MgZn7Se8 (F-43m), Mo on Zn's site, an ordered alloy, on the 4b site with 4 Se neighbours at a mean 2.47 Å
functional: DD-RSH-CAM
r_min(Mo–Se), charge state q = +2: 2.44 Å
off-center distance of the Mo dopant, charge state +2: 0.04 Å
r_min(Mo–Se), charge state q = +1: 2.48 Å
off-center distance of the Mo dopant, charge state +1: 0.12 Å
r_min(Mo–Se), charge state q = 0: 2.54 Å
off-center distance of the Mo dopant, charge state 0: 0.05 Å